When vacancy-assisted Cu migration in ZrN (Fm3̄m) (on Zr's site, paired with a vacancy of Zr) is calculated with PBEsol on r2SCAN geometries (remark: not checked against measurements), the solute–vacancy binding enthalpy at 0 K (positive when the pair is bound) is 0.19 eV.